* second transition state in the aqueous oxidation of the Si-Si bond of SiH(OH)-Si on an edge of a ten-atom cage cut from silicon and capped with H, as on a (100) face (a cluster model of silicon) by ClO⁻, 3 further explicit waters, etchant at 1 mol/L, multistep oxidation; at this point: Si-O forms, Si-Si breaks and O-Cl breaks: B3LYP-D4/C-PCM internuclear distance of the scissile Si–Si bond to the leaving group 2.447 angstrom, magnitude of the imaginary vibrational frequency 226 1/cm
* second transition state in the aqueous oxidation of the Si-Si bond of Si(OH)3-Si(GeH3)3 (a cluster model of SiGe) by peracetic acid, 3 further explicit waters, etchant at 1 mol/L, multistep oxidation; at this point: H transfer: B3LYP-D4/C-PCM internuclear distance of the scissile Si–Si bond to the leaving group 2.369 angstrom, magnitude of the imaginary vibrational frequency 566 1/cm
* the third transition state in the aqueous cleavage of the Si-Si bond of Si(SiH3)F2-SiH3 (a cluster model of silicon) by HF2⁻, 2 further explicit waters, etchant at 1 mol/L, associative path; at this point: Si-O forms and 3 H transfers: B3LYP-D4/C-PCM internuclear distance of the scissile Si–Si bond to the leaving group 4.156 angstrom, magnitude of the imaginary vibrational frequency 634 1/cm, Si-O distance (forming bond) 2.562 angstrom, bond angle between the attacking and departing groups 96 degrees
* the second intermediate in the aqueous cleavage of the Si-Si bond of Si(OH)-Si at a corner of a ten-atom cage cut from silicon and capped with H, as on a (111) face (a cluster model of silicon) by HF2⁻ with NH4⁺, 3 further explicit waters, etchant at 1 mol/L, its parts already together, associative path; at this point: with the bond broken and a new group on the center: B3LYP-D4/C-PCM internuclear distance of the scissile Si–Si bond to the leaving group 3.007 angstrom, internuclear separation R(Si–F) of the new bond 1.699 angstrom, new bond–leaving group bond angle 175 degrees
* the second transition state in the aqueous cleavage of the Si-Si bond of SiH3-SiH3 (a cluster model of silicon) by water, 6 further explicit waters, in pure water, associative path; at this point: Si-Si breaks: B3LYP-D4/C-PCM internuclear distance of the scissile Si–Si bond to the leaving group 3.042 angstrom, magnitude of the imaginary vibrational frequency 50 1/cm
* intermediate in the aqueous oxidation of the Si-Si bond of SiH(OH)-Si on an edge of a ten-atom cage cut from silicon and capped with H, as on a (100) face (a cluster model of silicon) by H2O2 with NH3, 3 further explicit waters, etchant at 1 mol/L, its parts already together, multistep oxidation; at this point: adduct: B3LYP-D4/C-PCM internuclear distance of the scissile Si–Si bond to the leaving group 2.384 angstrom
* the first transition state in the aqueous cleavage of the Si-Si bond of Si(OH)3-SiF3 (a cluster model of silicon) by F⁻, 3 further explicit waters, etchant at 1 mol/L, associative path; at this point: Si-F forms: B3LYP-D4/C-PCM internuclear distance of the scissile Si–Si bond to the leaving group 2.344 angstrom, magnitude of the imaginary vibrational frequency 138 1/cm, Si-F distance (forming bond) 2.425 angstrom, bond angle between the attacking and departing groups 173 degrees
* second transition state in the aqueous oxidation of the Si-Si bond of Si(OH)F-Si on an edge of a ten-atom cage cut from silicon and capped with H, as on a (100) face (a cluster model of silicon) by H2O2 with HCl, 3 further explicit waters, etchant at 1 mol/L, its parts already together, multistep oxidation; at this point: Si-O forms, Si-Si breaks, O-O breaks and 2 H transfers: B3LYP-D4/C-PCM internuclear distance of the scissile Si–Si bond to the leaving group 2.466 angstrom, magnitude of the imaginary vibrational frequency 259 1/cm
* second intermediate in the aqueous cleavage of the Si-Si bond of Si(OH)2-Si on an edge of a ten-atom cage cut from silicon and capped with H, as on a (100) face (a cluster model of silicon) by NH2O⁻, 3 further explicit waters, etchant at 1 mol/L, associative path; at this point: with the bond broken and a new group on the center: B3LYP-D4/C-PCM internuclear distance of the scissile Si–Si bond to the leaving group 4.178 angstrom
* first intermediate in the aqueous cleavage of the Si-Si bond of Si(SiH3)3-SiH3 (a cluster model of silicon) by OH⁻ with N(CH3)4⁺, 3 further explicit waters, etchant at 1 mol/L, its parts already together, associative path; at this point: adduct: B3LYP-D4/C-PCM internuclear distance of the scissile Si–Si bond to the leaving group 2.336 angstrom, internuclear separation R(Si–O) of the new bond 1.812 angstrom, new bond–leaving group bond angle 100 degrees
* the second intermediate in the aqueous cleavage of the Si-Si bond of Si(SiH3)(OH)2-SiH3 (a cluster model of silicon) by OH⁻, no further explicit waters, etchant at 1 mol/L, associative path; at this point: with the bond broken and a new group on the center: B3LYP-D4/C-PCM internuclear distance of the scissile Si–Si bond to the leaving group 4.224 angstrom
* first TS, Si-Si cleavage of Si(SiH3)2(OH)-SiH3 (Si cluster) by OH⁻, aq., no further explicit waters, etchant at 1 mol/L, associative path; at this point: Si-O forms and H transfer: B3LYP-D4/C-PCM internuclear distance of the scissile Si–Si bond to the leaving group 2.345 angstrom, magnitude of the imaginary vibrational frequency 194 1/cm, Si-O distance (forming bond) 2.444 angstrom, bond angle between the attacking and departing groups 83 degrees
* the first transition state in the aqueous cleavage of the Si-Si bond of Si(OH)3-Si(OH)3 (a cluster model of silicon) by F⁻, 3 further explicit waters, etchant at 1 mol/L, associative path; at this point: Si-F forms: B3LYP-D4/C-PCM internuclear distance of the scissile Si–Si bond to the leaving group 2.327 angstrom, magnitude of the imaginary vibrational frequency 105 1/cm, Si-F distance (forming bond) 2.149 angstrom, bond angle between the attacking and departing groups 76 degrees
* third transition state in the aqueous oxidation of the Si-Si bond of Si(SiH3)F2-SiH3 (a cluster model of silicon) by H2O2, 1 further explicit water, etchant at 1 mol/L, multistep oxidation; at this point: Si-O forms, Si-Si breaks, O-O breaks and H transfer: B3LYP-D4/C-PCM (remark: a structure keeps a stray imaginary mode) internuclear distance of the scissile Si–Si bond to the leaving group 2.399 angstrom, magnitude of the imaginary vibrational frequency 242 1/cm
* second intermediate in the aqueous cleavage of the Si-Si bond of SiF3-Si(SiH3)2GeH3 (a cluster model of SiGe) by F⁻, 3 further explicit waters, etchant at 1 mol/L, associative path; at this point: adduct: B3LYP-D4/C-PCM internuclear distance of the scissile Si–Si bond to the leaving group 2.420 angstrom, internuclear separation R(Si–O) of the new bond 1.981 angstrom, new bond–leaving group bond angle 92 degrees
* transition state in the aqueous cleavage of the Si-Si bond of SiH2(SiH3)-SiH3 (a cluster model of silicon) by HF, 4 further explicit waters, etchant at 1 mol/L, direct path with no adduct; at this point: Si-F forms, Si-Si breaks and 3 H transfers: B3LYP-D4/C-PCM internuclear distance of the scissile Si–Si bond to the leaving group 3.276 angstrom, magnitude of the imaginary vibrational frequency 590 1/cm, Si-F distance (forming bond) 1.660 angstrom, bond angle between the attacking and departing groups 165 degrees
* the transition state in the aqueous oxidation of the Si-Si bond of SiH3-SiH3 (a cluster model of silicon) by H2O2, 1 further explicit water, etchant at 1 mol/L, one-step oxidation; at this point: 2 Si-O bonds form, Si-Si breaks and O-O breaks: B3LYP-D4/C-PCM internuclear distance of the scissile Si–Si bond to the leaving group 2.389 angstrom, magnitude of the imaginary vibrational frequency 256 1/cm, Si-O distance (forming bond) 1.933 angstrom, bond angle between the attacking and departing groups 78 degrees